First-principles data

| crystal | space group | system | lab value | theory | remark | result |
|---|---|---|---|---|---|---|
| indium monoantimonide (InSb) | - | (110)-cut slab, ≈14-Å-thick layer | - | LDA | - | E_vac − E_VBM 4.68 eV |
| WMo2 | Fmmm | (001) surface, 20.0 Å film | - | GGA-PBEsol | - | surface energy per unit area 3.15 J/m² |
| TaTiRu2 | - | (110) film, about 9 Å thick | - | r²SCAN | - | WF 4.67 eV |
| Al5AsIn2P6 | Cm | - | - | GGA-PBEsol | - | a-axis lattice constant 6.873 Å; unit cell dimension b 3.968 Å; lattice constant c 22.81 Å |
| CO2Si2 | I-4m2 | ultrathin sheet, 1 ML | - | r2SCAN+rVV10 | - | CBM depth below vacuum 4.21 eV |
| intermetallic Li2AgSn | Fm-3m | - | - | LDA | - | formation energy per atom -0.36 eV/atom |
| Ge2Hf3O16Si2Sn | Pmm2 | - | - | GGA-PBEsol | - | calculated energy gap 1.74 eV |
| GeMgO2 | P21/m | - | - | SevenNet-l3i5 (machine-learned potential) | doubtful: it relaxed to a cell whose proportions differ from the given one's by over 8% | formation energy per atom -1.73 eV/atom |
| 2H graphite (carbon) | - | ultrathin sheet, 4L | - | rev-vdW-DF2 | - | ⟨dNN⟩ 1.424 Å; height difference Δz between the highest and lowest atoms 9.947 Å; average layer spacing d_avg 3.316 Å |
| RuIrSi4 | R-3m | (11-20) surface, 4.0 Å film | - | GGA-PBE | - | density of states within about 0.2 eV of the Fermi energy 0.624 states/eV per atom |
| orthorhombic chromium monoboride(001) surface | - | 4.3-Å-thick slab | - | GGA-PBEsol | - | surface energy per unit area 4.26 J/m² |
| CsCdBr3 | P63/mmc | (10-10) surface, 19.8 Å film | - | GGA-PBE | - | E_vac − E_VBM 5.74 eV |
| Mg2SeS | P4/mmm | - | - | PET-OMat-S (machine-learned potential) | - | volume 19.4 Å³ per atom |
| LiAgF4 | P21/c | (001) surface, 8.1 Å film | - | GGA-PBEsol | - | surface energy per unit area 0.19 J/m² |
| W2S5O | I4/mmm | - | - | LDA | - | calculated energy gap 0.00 eV |
| ZrSSe | P3m1 | sheet, 5 layers | - | LDA | doubtful | CBM depth below vacuum 5.72 eV |
| wurtzite CdTe | P63mc | (11-20) surface, 4.7 Å film | - | PET-OMat-S+D3(BJ) (machine-learned potential) | - | surface energy per unit area 0.31 J/m² |
| alpha-Ta2C | P-3m1 | (10-10) surface, 13.5 Å film | - | GGA-PBE | - | WF 3.67 eV |
| CGe2Sn3(11-20) surface | P3m1 | 6.1-Å-thick slab | - | GGA-PBE | doubtful: it includes the strain energy of another functional's geometry | surface energy per unit area 0.31 J/m² |
| NbSSe | P-3m1 | ultrathin sheet, 1 ML | - | PBE+D3(BJ) | - | density of states within about 0.2 eV of the Fermi energy 0.905 states/eV per atom |
| polar orthorhombic zirconium(IV) oxide(100) surface | - | 10.5-Å-thick slab | ZrO2 (phase not stated): electron affinity 2.4 eV | vdW-DF-cx | - | CBM depth below vacuum 3.61 eV |
| barium strontium titanium oxide (BaSr2Ti3O9) | P-3m1 | Ru-on-Ti substitution (Ru(Ti)) (site 2 of 2), substituted fraction x = 1/6 | - | HSE | - | calculated energy of the lowest unoccupied state relative to the highest occupied state 0.000 eV |
| wurtzite gallium mononitride | P63mc | - | band gap 3.5 eV (hexagonal, 0 K) | HSE06@PBE | - | calculated energy gap 2.93 eV |
| ordered Mg0.5Zn0.5O | P3m1 | Ga-on-Zn substitution (Ga(Zn)) (site 2 of 2), doped with 25% gallium | - | GGA-PBE | - | a-axis lattice constant 3.324 Å; lattice constant c 10.44 Å; average distance from the impurity site to the 4 nearest atoms 2.008 Å; lattice volume change on a per-atom basis 1.696 % |